| Crystal | Space group | Functional | Result |
|---|---|---|---|
| tetragonal Ga2Nb | I4_1/amd, no. 141 | DFT (r2SCAN) | electrons per atom (filled shells, Nb 4d) 4.5; band centre from the Fermi level (filled shells, Nb 4d) -2.65 eV; electrons per atom (filled shells, Ga 4s) 1.0; band centre from the Fermi level (filled shells, Ga 4s) -7.30 eV; electrons per atom (filled shells, Ga 4p) 2.0; band centre from the Fermi level (filled shells, Ga 4p) -4.17 eV |
| trigonal Au3C6CoKN6 | P312, no. 149 | DFT (r2SCAN) | electrons per atom (filled shells, C 2p) 2.5; band centre from the valence band top (filled shells, C 2p) -4.26 eV; electrons per atom (filled shells, N 2p) 3.7; band centre from the valence band top (filled shells, N 2p) -4.11 eV |
| triclinic C12H10BiCl3N2 | P-1, no. 2 | r2SCAN+rVV10 | electrons per atom (filled shells, N 2p) 3.6; band centre from the valence band top (filled shells, N 2p) -4.45 eV; electrons per atom (filled shells, H 1s) 0.7; band centre from the valence band top (filled shells, H 1s) -5.75 eV; electrons per atom (filled shells, C 2p) 2.8; band centre from the valence band top (filled shells, C 2p) -4.84 eV |
| Tl6PoO6 | R-3 | DFT (r2SCAN) | electrons per atom (filled shells, O 2p) 4.9; band centre from the valence band top (filled shells, O 2p) -2.23 eV |
| orthorhombic Ca2Mg3Zn4 | Cmce, no. 64 | DFT (r2SCAN) | electrons per atom (filled shells, Zn 3d) 10; band centre from the Fermi level (filled shells, Zn 3d) -7.41 eV |
| rhombohedral Cd3Cs2F12Sc | R-3m, no. 166 | DFT (r2SCAN) | electrons per atom (filled shells, Cs 5p) 6.0; band centre from the Fermi level (filled shells, Cs 5p) -5.30 eV; electrons per atom (filled shells, Cd 4d) 9.9; band centre from the Fermi level (filled shells, Cd 4d) -5.07 eV; electrons per atom (filled shells, Sc 3d) 1.0; band centre from the Fermi level (filled shells, Sc 3d) -2.47 eV |
| CuMnCrS4 | Imma | DFT (r2SCAN) | electrons per atom (filled shells, S 3p) 4.7; band centre from the Fermi level (filled shells, S 3p) -3.75 eV |
| tetragonal AuLa2Ni4Sn3 | P-4m2, no. 115 | DFT (r2SCAN) | electrons per atom (filled shells, Au 5d) 9.6; band centre from the Fermi level (filled shells, Au 5d) -4.81 eV; electrons per atom (filled shells, Sn 5s) 1.4; band centre from the Fermi level (filled shells, Sn 5s) -7.76 eV; electrons per atom (filled shells, Sn 5p) 3.0; band centre from the Fermi level (filled shells, Sn 5p) -2.77 eV |
| SrMgAg2Ge | Imm2 | DFT (r2SCAN) | electrons per atom (filled shells, Ag 4d) 9.9; band centre from the Fermi level (filled shells, Ag 4d) -4.95 eV; electrons per atom (filled shells, Ge 4s) 1.7; band centre from the Fermi level (filled shells, Ge 4s) -8.26 eV; electrons per atom (filled shells, Ge 4p) 4.0; band centre from the Fermi level (filled shells, Ge 4p) -2.02 eV |
| hexagonal C2SSiZr4 | P-6m2, no. 187 | DFT (r2SCAN) | electrons per atom (filled shells, Zr 4d) 2.9; band centre from the Fermi level (filled shells, Zr 4d) -3.19 eV; electrons per atom (filled shells, Si 3p) 2.8; band centre from the Fermi level (filled shells, Si 3p) -2.60 eV; electrons per atom (filled shells, C 2p) 3.3; band centre from the Fermi level (filled shells, C 2p) -3.39 eV |
| monoclinic Br6NpU | C2/m, no. 12 | r2SCAN+rVV10 | electrons per atom (filled shells, Br 4p) 5.3; band centre from the valence band top (filled shells, Br 4p) -3.93 eV |
| hexagonal CuGe3La2 | P-6m2, no. 187 | DFT (r2SCAN) | electrons per atom (filled shells, La 5d) 2.1; band centre from the Fermi level (filled shells, La 5d) -2.15 eV; electrons per atom (filled shells, La 4f) 0.2; band centre from the Fermi level (filled shells, La 4f) -1.43 eV; electrons per atom (filled shells, Cu 3d) 9.7; band centre from the Fermi level (filled shells, Cu 3d) -3.01 eV |